α-cristobalite SiO2(101) with 4.9 single silanols per nm², band of the antisymmetric Ga-C stretch of CH3 bonded to Ga (one mode per cell) at the reacting site after the step O-SiMe3* + GaMe3 → O-GaMe2* + SiMe4 (earlier: SiMe3(NMe2) binds at O-H and loses NMe2 as HNMe2), 1.6 nm² cell by rev-vdW-DF2 (remark: the product may have lower forms) → avg. bond length (stretching bonds) 1.956 Å